Simulation summary

| Crystal | Case | Method | Remark | Result |
|---|---|---|---|---|
| Si(111) with a full layer of H, one on each top Si atom | etch step (*Si)SiHF2 → *SiH + SiF2(g) (SiF2 leaving), 1.15 nm² cell | transition-state theory on HSE06-D3(BJ)//r²SCAN+rVV10 | r2SCAN+rVV10 missed its lab check on barriers | log10 k for crossing the barrier at 25 °C (k in s⁻¹) -25.2; log10 k for crossing the barrier at 250 °C (k in s⁻¹) -8.8; log10 k for crossing the barrier at 600 °C (k in s⁻¹) -0.1 |
| a-SiO2 surface, OH coverage 4.1 nm⁻² | reaction O-H* + (O)2WF4* → (O)3WF3* + HF (later ligand exchange; following O-H* + WF6 → O-WF5* + HF and then O-H* + O-WF5* → (O)2WF4* + HF; the grafted W is bonded to two O of the surface), 1.45 nm² cell | transition-state theory on RPBE//r²SCAN+rVV10 | r2SCAN+rVV10 missed its lab check on barriers; a higher saddle may lie on the way; may be largely strain; one patch of a glass that a learned potential made | log10 k (k in s⁻¹) at 100 °C -20.9; log10 k (k in s⁻¹) at 200 °C -14.0; log10 k (k in s⁻¹) at 300 °C -9.5; log10 k (k in s⁻¹) at 400 °C -6.3 |
| Cl-terminated Si0.5Ge0.5(100)-(2×1) with one Cl per dimer atom | etch step (*Ge)SiCl3 + *Ge-Cl → *Ge-*Ge + SiCl4(g), where the two that stay were already bonded before the step (SiCl4 leaving, with a neighbour's Cl; once the site has reacted with 2 HCl), at the Si that starts bonded to Cl at 2.03, Cl at 2.03, Cl at 2.04 and Ge at 2.43 Å, whose 2.43 Å bond breaks, 1.22 nm² cell | transition-state theory on r²SCAN+rVV10 | this method missed its lab check on barriers; includes the strain of a crowded layer; one random arrangement of the alloy | log₁₀ k at 25 °C (barrier crossing, k in s⁻¹) -6.4; log₁₀ k at 250 °C (barrier crossing, k in s⁻¹) 2.0; log₁₀ k at 600 °C (barrier crossing, k in s⁻¹) 6.4 |